{"formula": "reaction SiH2Cl2* → SiHCl2* + H* on Si-terminated CoSi2(111) precovered with 6.3 CH2CHCH2 per nm²", "case": "slab area 1.12 × 10⁻¹⁴ cm² per cell", "xc": "rev-vdW-DF2", "remark": "this method missed its lab check on clean surfaces' barriers; the surface itself rearranges; the search may have missed a lower arrangement of the layer; the barrier may be too low, as DFT didn't follow the whole path; a lower path may have been missed", "activation barrier from the adsorbed reactant [eV]": 2.06, "energy of the transition state relative to the gas-phase reactant [eV]": 1.63}
{"formula": "monoclinic zirconium oxide", "sg": "#14", "case": "complex of a Sn-on-Zr substitution and a vacant Zr site, in the lowest-energy configuration along its migration path", "xc": "r2SCAN meta-GGA", "remark": "a rival form or path lies close; not checked against measurements", "lowest principal value of the elastic dipole (positive if it expands the crystal) (charge -4, Fermi level at the valence band top) [eV]": 2.8, "middle principal value of the elastic dipole (positive if it expands the crystal) (charge -4, Fermi level at the valence band top) [eV]": 5.7, "highest principal value of the elastic dipole (positive if it expands the crystal) (charge -4, Fermi level at the valence band top) [eV]": 21.1}
{"formula": "Ta-doped Ir Σ5 (210)[001] symmetric tilt grain boundary (fcc)", "case": "0.83 nm² per solute atom", "xc": "RPBE", "remark": "only its sign in r2SCAN was checked against measurements; the fracture surfaces are metastable", "Rice-Wang change in the work of separation per solute atom (negative if embrittling) (solute at its most stable site on either fracture surface) [eV]": -0.13}
{"formula": "the gas-phase dissociation AsFBr⁺ → AsBr + F⁺", "xc": "ωB97M-V//ωB97X-D3(BJ)", "remark": "not checked against measurements", "dissociation energy at 0 K [eV]": 13.11}
{"formula": "2H-MoS2", "sg": "P63/mmc", "case": "Sr on Mo's site", "xc": "HSE06 hybrid DFT", "remark": "this charge state isn't settled", "distance from the Sr atom to its nearest neighbour, S (charge -4) [Å]": 2.65, "displacement of the Sr atom from the lattice site (charge -4) [Å]": 0.05}
{"formula": "a-SiO2 (4.1 OH/nm²)", "case": "Al atom (bonded to 3 Cl, and to O of the surface) of intact adsorbed AlCl3, θ = 0.69 nm⁻²", "xc": "r2SCAN on r2SCAN+rVV10 geometries", "remark": "one small patch, and a learned potential made the glass; the surface is metastable, as it has a lower form", "Bader charge of Al (ground state) [e]": 2.41, "Bader charge of Al (with the core hole, counting its charge) [e]": 2.66, "adsorbate's gain of Bader electrons with the core hole (which overstates the charge transfer)": 0.14}
{"formula": "free-standing (001) slab of polar orthorhombic (Pca21) Hf0.5Zr0.5O2 with 6 cation layers", "case": "polarization along c, Hf and Zr on alternating planes, (1×2) surface cell of 53 Å² with 3 OH⁻ bound to the positive side and 3 H⁺ to the negative side", "xc": "r2SCAN on r2SCAN+rVV10 geometries", "remark": "not checked against measurements", "energy of the crystal that it was cut from relative to the bulk monoclinic (P21/c) phase [meV per cation]": 55.3}
{"formula": "partially F-terminated AlN(0001) (three F to every four top Al atoms)", "case": "surface Al atom (bonded to 3 N and 2 F; 1.7 Å below the adsorbate-free surface's top heavy atom) beside reacted SiCl4 (split into Cl3Si (on F) and Cl (on Al)), θ = 1.00 nm⁻²", "xc": "HSE06 ΔSCF on r2SCAN+rVV10 geometries", "remark": "its lab check passed, but had no case like this; the slab has an unscreened polarization field; the slab's own field lowers the top's lines by roughly 0.55 eV against the substrate's; other products may be lower", "core-level Al 2p3/2 binding-energy shift (relative to the substrate's own line) [eV]": 0.93}
{"formula": "second transition state in the aqueous cleavage of the Si-O bond of Si(OH)2-O in the ring Si(OH)2O(Si(OH)2O) (a cluster model of strained SiO2) by acid hydrolysis with H3O⁺", "case": "3 further explicit waters, etchant at 1 mol/L, associative path; at this point: Si-O breaks and 2 H transfers", "xc": "ωB97M-V/SMD//B3LYP-D4", "remark": "the vibrations don't confirm a saddle", "Si-O Wiberg bond order (bond to the leaving group)": 0.47, "intrinsic atomic orbital charge on the central Si [e]": 1.89, "intrinsic atomic orbital charge on the leaving O [e]": -0.98}
{"formula": "bare TiN(100)", "case": "bis(cyclopentadienyl)ruthenium adsorbed on a full inhibitor layer of butanethiol (bound by BuSH → C4H9S* + ½ H2; 5.6 per nm²), less one molecule per cell,, 1.78 nm² cell", "xc": "optB88-vdW//r2SCAN+rVV10", "remark": "not checked against measurements; the reference layer relaxed to a lower form", "molecular adsorption energy (negative if bound) [eV]": -0.66}
{"formula": "a-Al2O3 (7.2 OH/nm²)", "case": "surface Al atom (bonded to 5 O, and to O of the adsorbate; 1.9 Å below the adsorbate-free surface's top heavy atom) beside intact adsorbed acetylacetone (enol), θ = 0.90 nm⁻²", "xc": "HSE06 ΔSCF on r2SCAN+rVV10 geometries", "remark": "one small patch, and a learned potential made the glass; the surface is metastable, as it has a lower form", "core-level Al 2p3/2 binding-energy shift (relative to the substrate's own line) [eV]": 0.77}
{"formula": "reaction RuO(dmbd)* → Ru(dmbd)* + O* on Ru(10-11)", "case": "dmbd: 2,3-dimethylbutadiene", "xc": "rev-vdW-DF2", "remark": "this method puts whole depositions too far uphill", "reaction energy (each species adsorbed separately) [eV]": -0.23}